According to r²SCAN+rVV10, RuIrSe₄ in Pnma, No. 62 has a calculated electronic band gap of 0.28 eV.

At the r²SCAN+U level, Fe2Ti8O19 in C2/m shows a calculated electronic band gap of 2.08 eV.

According to r²SCAN+U, Mg₂FeOsO₆ in R3, No. 146 has a calculated electronic band gap of 1.23 eV.

At the DFT-HSE06 level, Be₂PN₃ in Cmc2₁, No. 36 shows a calculated electronic band gap of 6.34 eV.

According to r²SCAN+U, BaV10O17 in C2/c has a calculated electronic band gap of 0.84 eV.

At the r²SCAN+rVV10 level, ZrOSe in Pnma shows a calculated electronic band gap of 1.81 eV.

According to DFT-HSE06, V₂CrTcNiAlB₄ in Pmm2, No. 25 has a calculated electronic band gap of 0.00 eV.

At the r²SCAN+rVV10 level, PtSiSb₂ in Pca2₁, No. 29 (remark: without spin-orbit coupling) shows a calculated electronic band gap of 0.00 eV.

According to DFT-r2SCAN, Be₃Al₆GeSi₂N₁₂ in Pc, No. 7 has a calculated electronic band gap of 5.12 eV.

According to DFT-r2SCAN, Li3ScP2 in Ia-3 (no spin) has a calculated electronic band gap of 1.70 eV.

At the DFT-r2SCAN level, BaTaAg in P-3m1, No. 164 shows a calculated electronic band gap of 0.00 eV.

According to r²SCAN+rVV10, NdAlBi₂ in Cmcm, No. 63 (remark: 4f levels left out) has a calculated electronic band gap of 0.00 eV.